Computed values

compound & case & method & d_min(Zr–O) [angstrom] & Zr-O bond length (max) [angstrom] & surface–adsorbate Zr–C bond length [angstrom] \\
\hline
pristine monoclinic ZrO2(-111) & surface Zr atom (bonded to 6 O, and to C of the adsorbate; 1.4 Å below the adsorbate-free surface's top heavy atom) beside intact adsorbed GaMe3, surface concentration Γ = 0.75 nm⁻² & r2SCAN+rVV10 & 2.05 & 2.19 & 2.90 \\